{"compound": "adsorbate-free GaN(10-10)", "system": "etch step CH3Cl(g) → CH3 (on 1 N) + Cl (on 1 Ga) (CH3Cl breaking its C-Cl bond), 0.99 nm² cell", "method": "r2SCAN+rVV10", "ZPE correction to Ea (adsorbed state → TS) [eV]": -0.05, "zero-point energy difference, transition state minus isolated reactants [eV]": -0.02, "ΔZPE_ads (before reaction) [eV]": 0.03, "vibrational zero-point correction to the product energy with respect to the infinitely separated reactants [eV]": 0.06}
{"compound": "first intermediate in the aqueous cleavage of the Si-N bond of Si(OH)3-NH2 (a cluster model of silicon nitride) by F⁻", "system": "3 further explicit waters, etchant at 1 mol/L, associative path; at this point: adduct", "method": "ωB97M-V/SMD//B3LYP-D4", "Wiberg bond index (WBI) for the Si-N bond to the departing group": 0.73, "intrinsic atomic orbital partial charge on the central silicon atom [e]": 1.86, "intrinsic atomic orbital (IAO) charge of the departing nitrogen [e]": -1.02, "new-bond Si–F Wiberg index": 0.45}
{"compound": "ZnF2(110)", "system": "reaction Zn* + F* + CH3OH(g) → Zn(OCH3)* + HF(g) at a top Zn atom (originally bonded to 5 F), 1.65 nm² cell", "method": "HSE06-D3(BJ)//r2SCAN+rVV10", "remark": "not checked against measurements", "reaction energy of ligand uptake [eV]": 0.04}
{"compound": "the aqueous equilibrium [Co(C3H4N2)(H2O)5]³⁺ ⇌ [Co(C3H4N2)(OH)(H2O)4]²⁺ + H⁺", "system": "ligand, in any protonation state: pyrazole", "method": "r2SCAN-D4/SMD//B3LYP-D4 with no outer waters and a literature proton hydration energy", "remark": "the same calculation in ωB97M-V/SMD missed its lab check; the method's mean absolute error on like measurements is 4.0 log units", "pKa value at 25 °C": -6.9}
{"compound": "extra Se atom at an interstitial site inside free-standing monolayer GaSe", "method": "r2SCAN+rVV10", "remark": "such values missed their lab check", "trap level Et − Ev (+/2+) [eV]": -0.66, "trap depth Ec − Et (+/2+) [eV]": 3.25, "CTL (+2/+1) w.r.t. vacuum [eV]": -6.75, "trap level Et − Ev (0/+) [eV]": -0.23, "trap depth Ec − Et (0/+) [eV]": 2.82, "CTL (+1/0) w.r.t. vacuum [eV]": -6.31}
{"compound": "reactant complex of the gas-phase addition Ta((CH3)3CN)(N(CH3)2)3 + NH3 → Ta((CH3)3CNH)(N(CH3)2)3(NH2)", "system": "singlet", "method": "ωB97X-D3(BJ)", "hydrogen–nitrogen distance for the bond that the reaction cleaves [angstrom]": 1.01, "Mayer bond order (MBO) of the H–N bond cleaved during the reaction": 0.97, "Ta–N separation for the bond created by the reaction [angstrom]": 2.44, "tantalum-nitrogen bond order from Mayer analysis for the bond that the reaction forms": 0.32, "H–N separation for the bond created by the reaction [angstrom]": 2.77, "hydrogen-nitrogen bond order from Mayer analysis for the bond that the reaction forms": 0.00}
{"compound": "a-SiO2 slab with 4.1 surface OH per nm²", "system": "reaction [C2H3O2]* + Ta(NMe2)5 → NMe2* + [C2H3O2]Ta(NMe2)4 (Ta(NMe2)5 = pentakis(dimethylamido)tantalum) at a full inhibitor layer of acetic acid (bound by AcOH + OH* → C2H3O2* + H2O; 3.4 per nm²), less one molecule per cell,, 1.45 nm² cell", "method": "HSE06-D3(BJ)//r2SCAN+rVV10", "remark": "not checked against measurements; an unconfirmed saddle; one patch of a glass that a learned potential made; the slab has a lower form", "energy of the transition state with respect to the separated reactants [eV]": 0.75, "activation barrier from the adsorbed state [eV]": 1.64}
{"compound": "reaction Mo((CH3)3CN)2(N(CH3)2)2* → Mo((CH3)3CN)2(N(CH3)2)* + N(CH3)2* on Mo(110) precovered with 4.6 O per nm²", "system": "1.75 nm² cell", "method": "rev-vdW-DF2", "remark": "this method missed its lab check on clean surfaces' barriers", "activation energy from the adsorbed reactant [eV]": 0.60, "saddle-point energy with respect to the gaseous reactant [eV]": -3.49, "transition-state destabilisation relative to the clean surface, both energies referenced to the gas (positive = less stable) [eV]": 0.48}
{"compound": "interstitial H in amorphous In-Ga-Zn oxide (In:Ga:Zn = 5:1:6)", "system": "charge +1, as a hydroxyl whose O is bonded to Zn at 2.02 Å, In at 2.13 Å, In at 2.52 Å, with the next O 1.59 Å from H", "method": "r2SCAN", "remark": "a learned potential made the glass; this method's wavenumbers just missed their lab check", "calculated harmonic O-H stretch frequency [cm-1]": 2754, "r(O–H) [angstrom]": 1.014, "net charge on H by Bader partitioning [e]": 0.62}
{"compound": "amorphous indium gallium oxide (In:Ga = 3:1 in atomic ratio) with interstitial hydrogen", "system": "180-atom sample no. 2", "method": "r2SCAN", "remark": "a learned potential made the glass; not checked against measurements; the RPA puts such levels lower in energy", "conduction band minimum minus the (+1/-1) transition level from the lowest formation energy over sites in each charge state (only the hydride included for -1) [eV]": -1.36}
{"compound": "β-Si3N4(0001) functionalized with NH2 at 6.0/nm² and NH at 6.0/nm²", "system": "band of the antisymmetric N-H stretch of NH2 bonded to Si (one mode per cell) at the reacting site after the step N-H* + MoF6 → N-MoF5* + HF, 1.5 nm² cell", "method": "r2SCAN+rVV10", "remark": "such values missed their lab check in r2SCAN+rVV10; the product may have lower forms", "harmonic vibrational frequency [cm-1]": 3591, "Morse-corrected vibrational frequency [cm-1]": 3434, "harmonic wavenumber ν̃ of the deuterated analogue (D instead of H) [cm-1]": 2645}
{"compound": "surface reaction SiHI2(ads) → SiI2(ads) + H(ads) on C49-TiSi2(021) with Si termination (lattice parameters a < c < b)", "method": "harmonic transition-state theory on RPBE//rev-vdW-DF2", "remark": "an adsorbate has partly split; a lower path, on which other bonds change too, may exist", "base-10 logarithm of the per-site reverse rate constant in s⁻¹ at 300 °C and unit coverages": 8.1}